otherwise H-passivated Si(001)-2×1 surface, reaction SiH3Cl(g) → SiH2Cl* + H* (dissociative adsorption; SiH2Cl goes to the Ge atom and H to the Si atom) at the two atoms of one dimer (bare Si and bare Ge), 2.36 nm² surface cell / transition-state theory on RPBE//r²SCAN+rVV10 (remark: r2SCAN+rVV10 missed its lab check on barriers) / log10 of the rate of crossing the barrier in s⁻¹ (from the gas at 1 Torr, per free site, 400 °C): -1.0 / log10 of the rate of crossing the barrier in s⁻¹ (from the gas at 1 Torr, per free site, 600 °C): -0.3 / log10 of the rate of crossing the barrier in s⁻¹ (from the gas at 1 Torr, per free site, 800 °C): 0.2 / log10 of the rate of crossing the barrier in s⁻¹ (from the gas at 1 Torr, per free site, 1000 °C): 0.5
otherwise H-covered Si(001)-2×1, with one C atom just under the site, reaction Si2H6(g) → SiH3* + SiH3* (dissociative adsorption) at the two atoms of one dimer (bare Si and bare Si), 2.36 nm² cell / transition-state theory on rev-vdW-DF2//r²SCAN+rVV10 (remark: r2SCAN+rVV10 missed its lab check on barriers; a lower path may exist) / log10 of the rate of crossing the barrier in s⁻¹ (from the gas at 1 Torr, per free site, 400 °C): 1.3 / log10 of the rate of crossing the barrier in s⁻¹ (from the gas at 1 Torr, per free site, 600 °C): 1.5 / log10 of the rate of crossing the barrier in s⁻¹ (from the gas at 1 Torr, per free site, 800 °C): 1.7 / log10 of the rate of crossing the barrier in s⁻¹ (from the gas at 1 Torr, per free site, 1000 °C): 1.9 / log10 of the rate constant of crossing the barrier in s⁻¹ (from the adsorbed state, 400 °C): 8.9 / log10 of the rate constant of crossing the barrier in s⁻¹ (from the adsorbed state, 600 °C): 9.8
β-Si₃N₄(0001) with 6.0 × 10¹⁴ NH₂/cm² and 6.0 × 10¹⁴ NH/cm², etch step (*N)SnF3 + HF(g) → *NH + SnF4(g) (HF breaking the last Sn-N back bond; once the site has reacted with 2 HF; Sn in place of the reacting Si atom; the site also has a dative bond to *NH; the site also has a dative bond to *NH2), 1.50 nm² surface cell / transition-state theory on HSE06-D3(BJ)//r²SCAN+rVV10 with a ωB97M-V cluster correction (remark: r2SCAN+rVV10 missed its lab check on barriers; the products lie above the transition state) / log10 of the rate of crossing the barrier in s⁻¹ (from the gas at 1 Torr, per free site, 250 °C): -3.3 / log10 of the rate of crossing the barrier in s⁻¹ (from the gas at 1 Torr, per free site, 600 °C): -1.0 / log10 of the rate constant of crossing the barrier in s⁻¹ (from the adsorbed state, 25 °C): -8.5 / log10 of the rate constant of crossing the barrier in s⁻¹ (from the adsorbed state, 250 °C): 0.4 / log10 of the rate constant of crossing the barrier in s⁻¹ (from the adsorbed state, 600 °C): 5.1
amorphous Al₂O₃ surface with an F coverage of 7.2 nm⁻², ligand transfer F* + SnCl4 → Cl* + SnFCl3, which hands Cl to a top Al atom (originally bonded to 2 O and 2 F), 1.11 nm² surface cell / transition-state theory on r²SCAN+rVV10 (remark: this method missed its lab check on barriers; a higher saddle may lie on the way; a lower path may exist; one patch of a glass that a learned potential made; the products lie above the transition state; the surface is metastable, as it has a lower form) / log10 of the rate of crossing the barrier in s⁻¹ (from the gas at 1 Torr, per free site, 150 °C): -0.1 / log10 of the rate of crossing the barrier in s⁻¹ (from the gas at 1 Torr, per free site, 250 °C): -0.1 / log10 of the rate of crossing the barrier in s⁻¹ (from the gas at 1 Torr, per free site, 350 °C): -0.1 / log10 of the rate constant of crossing the barrier in s⁻¹ (from the adsorbed state, 150 °C): 4.0 / log10 of the rate constant of crossing the barrier in s⁻¹ (from the adsorbed state, 250 °C): 5.5 / log10 of the rate constant of crossing the barrier in s⁻¹ (from the adsorbed state, 350 °C): 6.5